Simulation summary

| crystal | space group | system | theory | calculated E_gap [eV] |
|---|---|---|---|---|
| Li2TaNbO6 | C2 | ε = +1% along [010], all other strain components zero | HSE06@PBE | 5.8 |